Simulation summary

crystal	symmetry	system	theory	DOS near EF (about ±0.4 eV) [states/eV per atom]
intermetallic Sr2CaLaIr	P4/mmm	point defect Ni_Ir, 1 in every 6 substituted	DFT-r2SCAN	0.776